First-principles data

compound & symmetry & theory & cell volume per atom [Å³ per atom] \\
\hline
SnSi$_{3}$O$_{8}$ & P2/m, No. 10 & PET-OMAD-S (machine-learned potential) & 8.9 \\
YScInGa & F-43m & MACE-MPA-0 (machine-learned potential) & 23.3 \\